First-principles data

DD-PBE0 on HSE06 geometries gives O-site N (N_O) in m-zirconia (charge 0, spin 1/2, on the O site with 3 Zr at a mean 2.09 Å, about C1 symmetry, nucleus: Zr with 6 O at 2.07 to 2.28 Å and 1 N at 2.12 Å, 2.12 Å from the atom with the most spin) (remark: this charge is never the stable one; the isotropic part lacks core polarization) an axial ⁹¹Zr hyperfine coupling b (A∥ = a + 2b) of -1.82 MHz.